DFT results

crystal & space group & case & method & bond length d of the most stretched Co–Co pair at a tensile strain of 12.5% [Å] \\
\hline
Co & Fm-3m & in tension along [100], other stresses relaxed & DFT (PBEsol) & 2.572 \\